hydroxylated m-HfO2(-111) (2.3 terminal OH/nm², 2.3 bridging OH/nm²), reaction MoO2Cl2 → MoO2Cl* + Cl* at a full inhibitor layer of butanethiol (bound by BuSH + OH* → C4H9S* + H2O; 3.8 per nm²), 1.31 nm² cell by r²SCAN+rVV10 (remark: not checked against measurements; the top may be a constrained point on the way into the layer; the top of the way in, as none of the reaction's own was located) -> transition-state energy relative to the separated reactants -0.39 eV
clean (0001) surface of ruthenium, reaction Hf(NMe2)4 → C8H23HfN4* + H* (by C-H scission; Hf(NMe2)4 = tetrakis(dimethylamido)hafnium) at a full inhibitor layer of pentanenitrile (bound by BuCN → C5H8N* + ½ H2; 2.5 per nm²), less one molecule per cell,, 1.57 nm² cell by optB88-vdW//r²SCAN+rVV10 (remark: not checked against measurements; a higher saddle may lie on the way; an unconfirmed saddle) -> transition-state energy relative to the separated reactants -1.39 eV, barrier height measured from the adsorbed state 0.51 eV, TS energy on the inhibited surface relative to that on the uninhibited surface, each at its best site 1.34 eV